- rhombohedral Li<sub>2</sub>NaInCl<sub>6</sub> (R3): MACE-MPA-0 (machine-learned potential) V/N 23 Å3/atom